First-principles data

- TiMo2S2Se4 in #156, ε_[1-100] = -2%, uniaxial: rev-vdW-DF2 density of states N(E) averaged over approximately EF ± 0.2 eV 0.262 states/eV per atom, energy relative to the unstrained structure 4.028 meV per atom, uniaxial stress (+ tensile, − compressive) -3.111 GPa